Computed values

LC-ωPBE predicts that a Si dangling bond (backed by three Si) near the interface of Al2O3 on Si(001) (0.9 Å into the Si from interface 1, the upper (001) face of Si against Al2O3, total charge 0, reaction: Si• + H2O → Si-OH + H) (remark: one path at one site in one model; the bonds that change differ from those named; the released atom ends up bonded, not free; not checked against measurements) has a reverse activation energy of 2.29 eV.
PBEsol + Boltzmann transport with a constant mean free path gives PdZrGe (Pnma) (r2SCAN structure, axes b < a < c) (remark: the same calculation in r2SCAN missed its lab check; its Fermi surface is small, so slight doping could change this greatly) an ordinary Hall effect (OHE) coefficient in a weak a-axis magnetic field at 295 K (negative for electrons) of -219 ×10⁻¹⁰ m³/C, an ordinary low-field Hall coefficient RH for B ∥ b at 295 K (negative for electrons) of 80.7 ×10⁻¹⁰ m³/C, a low-field ordinary RH (295 K, H ∥ c) of 75.5 ×10⁻¹⁰ m³/C and an ordinary Hall coefficient R0 in the weak-field limit at 295 K, averaged over directions (negative for electron-like carriers) of -21.0 ×10⁻¹⁰ m³/C.
scalar-relativistic CCSD(T) gives an isolated system of one neutral ruthenium atom and one neutral cesium atom (lowest electronic state found, relative to the separate atoms) (remark: not checked against measurements) an interaction energy at a separation of 1.4 Å of 47.17 eV, an interaction energy at a separation of 1.5 Å of 30.03 eV, an interaction energy at a separation of 1.6 Å of 18.61 eV, an interaction energy at a separation of 1.8 Å of 6.306 eV, an interaction energy at a separation of 2 Å of 1.401 eV and an interaction energy at a separation of 2.2 Å of -0.291 eV.
ωB97M-V//r2SCAN+rVV10 predicts that an inhibitor layer of butanethiol (bound by BuSH + OH* → C4H9S* + H2O) on Si(100)-(2×1) surface with one OH and one H per dimer and all OH groups aligned on one side of the row (1.18 nm² cell) (remark: r2SCAN+rVV10 missed its lab check on layers' densities and losses; this layer may not form) has a saturation packing density, limited by available sites or by a loss of over 0.5 eV in energy gain relative to the first molecule of 3.4 molecules per nm².
r2SCAN+rVV10 gives Hf0.5Zr0.5O2 in the polar orthorhombic Pca2_1 phase ((011) film at -3% biaxial strain, one quasi-random Hf16Zr16O64 cell) a Z*(Hf), mean of 5.25 e, a Z*(Zr), mean of 5.35 e and a Z*(O), mean of -2.65 e.
binary-encounter-Bethe (BEB) theory on Hartree-Fock orbitals with an ωB97M-V threshold gives gaseous CF3OCF3 (name: bis(trifluoromethyl) ether) (remark: not checked against measurements) an electron-impact total ionization cross section (TICS) at 200 eV of 8.66 Å², an electron-impact total ionization cross section (TICS) at 500 eV of 5.95 Å² and an electron-impact total ionization cross section (TICS) at 1000 eV of 3.85 Å².
rev-vdW-DF2 gives Al(CH3)3Cl on Al/Ir-terminated IrAl(110) a shortest adsorbate-to-substrate Al–Ir bond distance of 2.69 Å, a shortest Al_ads–Al_surf distance of 3.02 Å, a shortest adsorbate-to-substrate C–Ir bond distance of 2.24 Å, a shortest adsorbate-to-substrate C–Al bond distance of 2.47 Å, a shortest adsorbate-to-substrate Cl–Ir bond distance of 2.47 Å and a r_max(Al–C), adsorbate-internal bonds of 2.52 Å.
r2SCAN on r2SCAN+rVV10 geometries predicts that intact adsorbed butanal on clean TiN(100) (coverage 0.86 per nm²) has a Φ_(surface+adsorbate) of 3.16 eV.
LDA predicts that La/Mo-codoped HfO2 in the antipolar Pbca phase, 12.5 cation% La and 6.25 cation% Mo (stress-free, one quasi-random Hf26La4Mo2O64 cell) (remark: not checked against measurements) has a short lattice constant of the pseudocubic cell of 5.033 Å, an intermediate axis length of the pseudocubic unit cell of 5.074 Å and a longest pseudocubic axis of 5.236 Å.
r²SCAN gives the 180° domain wall on (100) in tetragonal PbTiO3 (at +1% biaxial strain across the polar axis) (remark: not checked against measurements) a domain wall formation energy per unit area of 277.1 mJ/m², a Peierls barrier of the domain wall per unit area of 291.0 mJ/m² and a polarization change across the domain wall of 217.9 μC cm⁻².
a collision-limit estimate on r2SCAN-D4//PBE0-D3(BJ) predicts that the gas-phase reaction GaH2Me → GaHMe + H (remark: not checked against measurements) has a common logarithm of an upper bound on the high-pressure-limit rate constant in s⁻¹ at 200 °C of -18.9, a common logarithm of an upper bound on the high-pressure-limit rate constant in s⁻¹ at 300 °C of -12.5 and a common logarithm of an upper bound on the high-pressure-limit rate constant in s⁻¹ at 400 °C of -8.1.
r2SCAN+rVV10 predicts that TaCl5 adsorbed on AlN(0001) with NH2 on 3/4 of the top Al atoms and NH3 on the remaining 1/4 (coverage 1.00 per nm², intact) (remark: not checked against measurements; the slab has an unscreened polarization field) has a binding energy to the surface (negative if bound) of -0.67 eV.
r²SCAN gives the peroxide state of self-trapped holes (charge +2) in amorphous In-Zn oxide with cation ratio In:Zn = 1:5 (on atoms within a few Å of an O site at the top of the valence band, originally bonded to Zn at 1.97 Å, Zn at 1.98 Å, Zn at 2.09 Å, In at 2.10 Å, Fermi level at the conduction band minimum, against the perfect film) (remark: a learned potential made the glass; not checked against measurements, and a related check on crystals missed; one site in one model; the holes would rather be in the valence band) a charged-state formation energy (q = +2) of 2.47 eV.
optB88-vdW//r2SCAN+rVV10 gives the reaction Hf(NMe2)4 → Hf(NMe2)3* + NMe2* (Hf(NMe2)4 = tetrakis(dimethylamido)hafnium) at a full inhibitor layer of benzenethiol (bound by PhSH → C6H5* + S* + ½ H2; 1.9 per nm²) on clean ruthenium (0001) surface (1.57 nm² cell) (remark: not checked against measurements; the inhibitors move aside, over an unknown barrier) a ΔEr for forming the adsorbed products from the non-interacting reactants of -0.27 eV.
DD-RSH-CAM gives substitutional germanium on the selenium site in As2Se3 (arsenic selenide) (C2/m) (on the 4i site with 3 As neighbours at a mean 2.64 Å) (remark: a lower state may be missing; this method missed its lab check) a transition level ε(-2/0) measured from the VBM of 0.54 eV and a transition level ε(-2/0) measured down from the CBM of 0.40 eV.
B2GP-PLYP-D3(BJ)//ωB97X-D3(BJ) gives the W(PF3)2⁺ + PF3 + 2e⁻ channel in electron ionization of gas-phase W(PF3)3 (remark: not checked against measurements; a ground state's spin is unsure) a thermodynamic energy threshold E_thr at 0 K of 10.43 eV.
r2SCAN+rVV10 on r2SCAN geometries predicts that an extra Sr atom in amorphous Si3N4 (mean over cells' lowest sites) (remark: not checked against measurements; a learned potential made the glass; the guest binds to a flaw of the glass in some cells; a charge between them is left out, as it didn't stay on the guest) has a transition level ε(0/+2) measured from the VBM of 1.42 eV.
ωB97M-V//ωB97X-D3(BJ) predicts that the gas-phase dissociative ionization e⁻ + Ni(vtms)(CO)2 → Ni(vtms)(CO) + CO⁺ + 2 e⁻ (vtms: vinyltrimethylsilane) (remark: not checked against measurements) has a thermodynamic energy threshold E_thr at 0 K of 15.66 eV.
HSE06 ΔSCF on r2SCAN+rVV10 geometries gives a surface O atom (bonded to 4 In; 2.2 Å below the surface's top heavy atom; one of 3 alike) of In2O3(111) (bixbyite, fluorinated, bridging F at 3.4 nm⁻²) (remark: its lab check passed, but had no case like this) an EB(O 1s) (E_vac = 0, calibrated to one experimental line) of 535.07 eV and an O 1s core-level shift with respect to the substrate line of -0.29 eV.
HSE06 (relaxed in HSE06) + transition-state theory with r2SCAN prefactors gives hydrogen interstitial (H_i) in amorphous In-Zn oxide with In:Zn = 2:1 (168-atom sample no. 2) (remark: a learned potential made the glass; the activation energy is too high, to judge by measurements) an Arrhenius activation energy of the defect diffusivity (q = +1, 100–400 °C) of 1.36 eV and a log10 of the diffusion pre-exponential factor D0 in cm²/s, charge state +1, 100 to 400 °C of -0.7.
r2SCAN ΔSCF on r2SCAN+rVV10 geometries gives an N atom (in C4H12NSi; bonded to 2 C and Si; accepting an H bond from O) of reacted SiH2(NEt2)2 (split into C4H12NSi (on O) and C4H10N (on Si)) on SiO2 (amorphous, dried, strained and exposed Si, free OH: 1.4/nm²) (coverage 0.69 per nm²) (remark: its lab check passed, but had no case like this; one small patch, and a learned potential made the glass; the surface is metastable, as it has a lower form; other products may be lower) a N 1s core-electron binding energy (CEBE) from the adsorbate-free substrate's vacuum level on a scale anchored to one measured line of 404.20 eV.
HSE06 on r2SCAN+rVV10 geometries predicts that a freestanding (001)-oriented ZrO2 thin film 6 cation layers thick, cut from the ferroelectric orthorhombic Pca2_1 phase (polar axis c, with 1 × (NH2⁻ added on the positive face and H⁺ added on the negative face) per 27 Å² cell) (remark: not checked against measurements; sensitive to the arrangement of H; the k-mesh can miss a band edge) has an ionisation energy EI on the P+ side of 5.84 eV, an ionization energy of the negative polar surface of 7.19 eV, an EA of the positively polarized surface of 1.20 eV, a depth of the conduction band minimum below the vacuum level of the negative polar face of 2.54 eV and a calculated bandgap energy (counting any surface states) of 4.64 eV.
ωB97M-V//ωB97X-D3(BJ) predicts that the fragmentation of gaseous BH2(OH)⁺ to BH(OH)⁺ and a neutral H atom (remark: not checked against measurements) has a reaction energy for dissociation at 0 K of 0.34 eV.
transition-state theory with Eckart tunneling on PBE0-D3(BJ)//ωB97X-D3(BJ) predicts that the gas-phase insertion Pt(CH3)2(cod) + SiF2 → Pt(SiF2CH3)(CH3)(cod) (cod: 1,5-cyclooctadiene) (remark: the same calculation in ωB97M-V missed its lab check on rates; overstated, as the saddle lies below the reactants; may be far slower at low pressure) has a log10 of the high-pressure-limit rate constant (cm³ molecule⁻¹ s⁻¹) at 100 °C of -9.7, a log10 of the high-pressure-limit rate constant (cm³ molecule⁻¹ s⁻¹) at 200 °C of -10.5, a log10 of the high-pressure-limit rate constant (cm³ molecule⁻¹ s⁻¹) at 300 °C of -11.3 and a log10 of the high-pressure-limit rate constant (cm³ molecule⁻¹ s⁻¹) at 400 °C of -11.9.